First-principles data

We ran optB86b-vdW on SiSTe (No. 166) (+1.5% equibiaxial strain in (0001), other strain components zero) and found that its DOS near EF (about ±0.2 eV) is 0.375 states/eV per atom, its ΔE vs. the undeformed cell is 5.369 meV per atom and its direction-averaged in-plane stress σip (positive for tension) is 2.420 GPa.
When D019 Ti3Sn (P63/mmc) is calculated with r²SCAN+SOC, the DOS near EF (about ±0.2 eV) is 1.027 states/eV per atom.
When cubic Pt3Al (-3.6% equibiaxial strain in (001), other strain components zero) is calculated with OFR2, the DOS near EF (about ±0.2 eV) is 0.594 states/eV per atom, the mean Fermi speed is 4.140 10⁵ m/s, the ΔE vs. the undeformed cell is 75.42 meV per atom and the direction-averaged in-plane stress σip (positive for tension) is -25.49 GPa.
When MnRuP4 (No. 10) is calculated with r2SCAN meta-GGA, the DOS near EF (about ±0.2 eV) is 0.239 states/eV per atom, the spin polarisation in the vicinity of the Fermi level is -40.24 % and the highest spin magnetic moment among all atomic sites is 2.275 μ_B.
When AgPd (No. 141) is calculated with TM, the DOS near EF (about ±0.2 eV) is 0.352 states/eV per atom.
When MnFePdGa (No. 216) is calculated with BLYP, the DOS near EF (about ±0.2 eV) is 0.715 states/eV per atom, the mean Fermi speed is 1.793 10⁵ m/s, the spin polarisation in the vicinity of the Fermi level is 43.53 % and the highest spin magnetic moment among all atomic sites is 3.167 μ_B.
When Ru3Ir (No. 25) (constrained to the Ru3Ni lattice) is calculated with HISS, the DOS near EF (about ±0.2 eV) is 0.606 states/eV per atom and the mean Fermi speed is 7.367 10⁵ m/s.
When TiCr2 (No. 227) (biaxial ε∥ = +3%, (001) plane) is calculated with DFT-LDA, the DOS near EF (about ±0.2 eV) is 0.575 states/eV per atom, the ΔE vs. the undeformed cell is 19.57 meV per atom and the direction-averaged in-plane stress σip (positive for tension) is 7.720 GPa.
When Al4N3As (No. 156) (at a pressure of 3 GPa) is calculated with HSE06 hybrid DFT, the DOS near EF (about ±0.2 eV) is 0.092 states/eV per atom.
We ran optB88-vdW on Ta2NbWRu2 (No. 65) (+3% uniaxial strain parallel to [001]) and found that its DOS near EF (about ±0.2 eV) is 0.679 states/eV per atom.
We ran DFT (PBEsol) on Ti2TaAl5 (No. 47) and found that its DOS near EF (about ±0.2 eV) is 0.420 states/eV per atom, its G_VRH is 86.72 GPa, its Hill Young's modulus EH is 211.8 GPa, its νH is 0.221, its aggregate compressional wave velocity VP is 6.680 km/s and its polycrystalline transverse sound velocity is 3.997 km/s.
We ran HSE06 hybrid DFT on Mg4LiAg2 (R-3m) and found that its DOS near EF (about ±0.2 eV) is 0.329 states/eV per atom.
When ScGe2 (Cmcm) (+3.6% uniaxial strain along [001]) is calculated with HSE06 hybrid DFT, the DOS near EF (about ±0.2 eV) is 0.304 states/eV per atom, the ΔE vs. the undeformed cell is 11.58 meV per atom and the uniaxial tensile stress (negative in compression) is 5.757 GPa.
We ran DFT (PBEsol) on Sn3Ge2C (I-4m2) (-1% uniaxial strain along [001]) and found that its DOS near EF (about ±0.2 eV) is 0.163 states/eV per atom, its ΔE vs. the undeformed cell is 0.510 meV per atom and its uniaxial tensile stress (negative in compression) is -0.673 GPa.
When Ta2Sn (I4/mmm) is calculated with HSE06 hybrid DFT, the DOS near EF (about ±0.2 eV) is 0.302 states/eV per atom and the mean Fermi speed is 6.910 10⁵ m/s.
When Ag2Cu5Al (I4/mmm) (on the lattice of Ag2Zn5Al) is calculated with HSE12s, the DOS near EF (about ±0.2 eV) is 0.177 states/eV per atom.
When W2IrRh (No. 25) is calculated with mBEEF, the DOS near EF (about ±0.2 eV) is 0.626 states/eV per atom and the mean Fermi speed is 5.668 10⁵ m/s.
We ran r2SCAN meta-GGA on Nb8Ga (Fmmm) and found that its DOS near EF (about ±0.2 eV) is 0.885 states/eV per atom.
When CaNiSi3 (No. 107) is calculated with HSE06 hybrid DFT, the DOS near EF (about ±0.2 eV) is 0.241 states/eV per atom.
When Zr2Sn (No. 140) is calculated with r²SCAN+SOC, the DOS near EF (about ±0.2 eV) is 0.450 states/eV per atom.
When AuGaTe2 (No. 1) is calculated with rev-vdW-DF2, the DOS near EF (about ±0.2 eV) is 0.136 states/eV per atom.
When LaPt2Ge2 (No. 139) (constrained to the LaNi2Ge2 lattice) is calculated with DFT (PBEsol), the DOS near EF (about ±0.2 eV) is 0.642 states/eV per atom, the direction-averaged Drude plasma frequency is 5.032 eV, the bare in-plane plasma frequency ωp,ab is 4.472 eV, the c-axis Drude plasma frequency is 5.997 eV, the ρ0λ averaged over transport directions is 11.04 10⁻¹⁶ Ω m² and the (ρλ)_ab is 12.42 10⁻¹⁶ Ω m².
When CaLaCu2As2 (No. 164) is calculated with HSE06 hybrid DFT, the DOS near EF (about ±0.2 eV) is 0.267 states/eV per atom.
When Ca3AlO (No. 221) is calculated with r2SCAN meta-GGA, the DOS near EF (about ±0.2 eV) is 0.638 states/eV per atom.
When HfZr2Al (No. 123) is calculated with DFT (PBEsol), the DOS near EF (about ±0.2 eV) is 0.720 states/eV per atom, the G_VRH is 61.96 GPa, the Hill Young's modulus EH is 156.4 GPa, the stiffness matrix element C11 is 163.0 GPa, the stiffness matrix element C12 is 79.82 GPa and the stiffness matrix element C13 is 84.36 GPa.
We ran AM05 on In2Al2N3As (No. 6) and found that its DOS near EF (about ±0.2 eV) is 0.120 states/eV per atom.
We ran N12 on Ga5N2P2Sb (No. 160) (remark: doubtful) and found that its DOS near EF (about ±0.2 eV) is 0.186 states/eV per atom.
When VIr3 (No. 194) is calculated with WC (remark: doubtful), the DOS near EF (about ±0.2 eV) is 0.389 states/eV per atom.
We ran r²SCAN+SOC on TaMoPt2 (No. 65) and found that its DOS near EF (about ±0.2 eV) is 0.672 states/eV per atom and its mean Fermi speed is 3.887 10⁵ m/s.
We ran r2SCAN meta-GGA on Cd4Co (No. 87) (biaxial ε∥ = +2.25%, (001) plane) (remark: doubtful) and found that its DOS near EF (about ±0.2 eV) is 0.381 states/eV per atom, its ΔE vs. the undeformed cell is -4.183 meV per atom and its direction-averaged in-plane stress σip (positive for tension) is -1.383 GPa.
When BaRuSb (P4/nmm) is calculated with DFT-LDA, the DOS near EF (about ±0.2 eV) is 0.783 states/eV per atom.
When TmBi2O4Br (No. 123) (biaxial ε∥ = -0.75%, (001) plane) is calculated with r2SCAN meta-GGA, the DOS near EF (about ±0.2 eV) is 0.647 states/eV per atom, the spin polarisation in the vicinity of the Fermi level is -100 %, the highest spin magnetic moment among all atomic sites is 1.919 μ_B, the ΔE vs. the undeformed cell is 1.439 meV per atom and the direction-averaged in-plane stress σip (positive for tension) is -1.858 GPa.